magnesium oxide (MgO), pair made of Li incorporated on the Mg sublattice and N incorporated on the O sublattice, charge +1, spin 1/2, about C1 symmetry, nucleus: Mg with 5 O at 2.04 to 2.12 Å and 1 N at 2.32 Å, 2.32 Å from the atom with the most spin, mean of 2 alike
functional: r2SCAN on HSE06 geometries
remark: this charge is never the stable one; the isotropic part lacks core polarization
isotropic ²⁵Mg hyperfine coupling a: -1.78 MHz
axial ²⁵Mg hyperfine coupling b (A∥ = a + 2b): -1.10 MHz